Compound; Space group; Method; Result
chalcopyrite BeSiAs2; -; r2SCAN; "mean Bader basin volume V_Bader of Be 2.6 Å³; mean Bader basin volume V_Bader of Si 13.1 Å³; mean Bader basin volume V_Bader of As 30.0 Å³"
monoclinic Na3Sm2TmSe6; #12; r2SCAN+rVV10; volume per atom 25.5 Å³ per atom